DFT results

formula & system & method & remark & final-state energy relative to the isolated neutral dangling bond and gas-phase NH3 [eV] \\
\hline
Ge dangling bond back-bonded to three Si atoms near the SiO2/relaxed Si0.75Ge0.25(001) interface & 0.5 Å into the Si0.75Ge0.25 from interface 2, total charge 0, reaction: Ge• + NH3 → Ge-NH2 + H & HISS & one path at one site in one model; the bonds that change differ from those named; the released atom ends up bonded, not free; an end point may not be fully relaxed; the products have a lower arrangement; not checked against measurements & 1.45 \\